DFT results

PBE0 gives AlGa3Sb4 (space group P3m1) (remark: doubtful: it includes the strain energy of another functional's geometry) an energy of mixing from AlSb and GaSb in the P63mc structure of 1.245 meV/atom.

DFT-LDA predicts that trigonal ordered Al0.75Ga0.25Sb (space group P3m1) (remark: doubtful: it includes the strain energy of another functional's geometry) has an energy of mixing from AlSb and GaSb in the P63mc structure of 1.445 meV/atom.